Calculated properties

Q: What does LDA+U give for Ta3SbN4O4 (Cm)?
A: The mean atomic volume is 13.4 A^3/atom.

Task: estimate the PBEsol result for Cu2InGaO4 (C2/m) (+2% uniaxial strain along [001]).
Answer: conduction-band effective mass 0.46 m_0